{"compound": "MoAl4", "space_group": "#8", "method": "r2SCAN", "rms electron velocity at the Fermi level [10⁵ m/s]": 2.56, "plasma frequency along the a axis [eV]": 2.40, "ωp,b [eV]": 1.17, "ωp (E ∥ c) [eV]": 2.46}